First-principles data

- Cu$_3$CoTi$_4$ in P4mm, tetragonal: r2SCAN-L mean atomic volume 14.0 Å³ per atom